Simulation summary

DFT (PBEsol) predicts that CrNbCSi [R3m] (-0.8% biaxial strain in the (0001) plane) has a lattice constant a of 2.946 Å, a lattice constant c of 19.29 Å, a density of 6.358 g/cm³, a mean distance to the nearest neighbour of 2.159 Å, a shortest distance from C to its first shell of neighbours of 1.938 Å and a longest distance from C to its first shell of neighbours of 2.165 Å. DFT (PBE) gives GeSi4C5 [I-4m2] a volume of 10.8 Å³/atom.